Q: What does DFT-r2SCAN give for Ni2SnGe (Pbcm, #57)?
A: The reflectance (450 nm) is 49 %, the reflectance (550 nm) is 55 %, the reflectance (633 nm) is 56 % and the reflectance (650 nm) is 56 %.

Task: estimate the DFT-r2SCAN result for Ca2Pd2Ge3 (Cmcm).
Answer: reflectance (450 nm) 44 %, reflectance (550 nm) 43 %, reflectance (633 nm) 45 % and reflectance (650 nm) 46 %

Task: estimate the DFT-r2SCAN result for Co4Zn5 (I4/mmm, #139).
Answer: reflectance (450 nm) 49 %, reflectance (550 nm) 50 %, reflectance (633 nm) 46 % and reflectance (650 nm) 47 %

Task: estimate the DFT-r2SCAN result for Zr3Co2Rh (P4/mmm).
Answer: reflectance (450 nm) 46 %, reflectance (550 nm) 46 %, reflectance (633 nm) 47 % and reflectance (650 nm) 47 %

Q: What does DFT-r2SCAN give for Ba2MgPt3Ga4 (P-4m2, #115)?
A: The reflectance (450 nm) is 50 %, the reflectance (550 nm) is 58 %, the reflectance (633 nm) is 57 % and the reflectance (650 nm) is 58 %.

Q: What does DFT-r2SCAN give for Zr3RhPt2Zn2Al (Amm2)?
A: The reflectance (450 nm) is 49 %, the reflectance (550 nm) is 57 %, the reflectance (633 nm) is 53 % and the reflectance (650 nm) is 52 %.

Q: What does DFT-r2SCAN give for YAg2 (Imma, #74)?
A: The reflectance (450 nm) is 51 %, the reflectance (550 nm) is 63 %, the reflectance (633 nm) is 73 % and the reflectance (650 nm) is 74 %.

Q: What does r2SCAN+rVV10 give for CsCl-type ThSb?
A: The reflectance (450 nm) is 56 %, the reflectance (550 nm) is 51 %, the reflectance (633 nm) is 47 % and the reflectance (650 nm) is 46 %.

Task: estimate the DFT-r2SCAN result for La2Mo2N5 (P4/mmm, #123).
Answer: reflectance (450 nm) 40 %, reflectance (550 nm) 40 %, reflectance (633 nm) 38 % and reflectance (650 nm) 37 %

Q: What does r2SCAN+rVV10 give for La4SnTe3 (I4/mmm, #139)?
A: The reflectance (450 nm) is 27 %, the reflectance (550 nm) is 32 %, the reflectance (633 nm) is 34 % and the reflectance (650 nm) is 34 %.

Task: estimate the DFT-r2SCAN result for WPd4Pt4 (I4/mmm, #139).
Answer: reflectance (450 nm) 70 %, reflectance (550 nm) 69 %, reflectance (633 nm) 70 % and reflectance (650 nm) 70 %

Task: estimate the DFT-r2SCAN result for In4Ga (P4/nbm, #125).
Answer: reflectance (450 nm) 84 %, reflectance (550 nm) 84 %, reflectance (633 nm) 83 % and reflectance (650 nm) 83 %